First-principles data

r²SCAN ΔSCF run on melt-quenched amorphous InGaZnO₄ (quench rate 270 K/ps), Ga atom (with a share of the trapped electrons; neighbours O at 1.83, 1.86 and 1.89 Å; nearest metal In at 2.63 Å; 3.99 Å from the defect) at interstitial H (charge -1; as a hydroxyl; nearest metals Ga at 2.2 Å, Ga at 2.3 Å, Ga at 2.6 Å, Zn at 2.7 Å and Ga at 2.8 Å) (remark: not checked against measurements; a learned potential made the glass; metals trap two of the electrons, and in HSE06 such forms are almost never as stable as charge +1; includes a lasting rearrangement of the glass; without the cell's charged background, about 0.2 eV higher per unit of positive charge) finished: Ga 2p XPS binding energy shift vs. the mean over Ga atoms in the defect-free film = -0.43 eV
HSE06 ΔSCF on r²SCAN geometries run on monoclinic gallia, Vac_O center, charge 0, on the O site with 3 Ga at 1.84 to 1.94 Å, atom: Ga with 3 O at 1.88 to 1.93 Å and 1 Ga at 2.51 Å, 1.6 Å from the defect (remark: such values missed their lab check, which had only other elements) finished: gallium 2p core-electron binding energy minus its value at the same site in the defect-free lattice = -0.42 eV, Ga 2p core-level shift with respect to the site-averaged pristine bulk value = -0.38 eV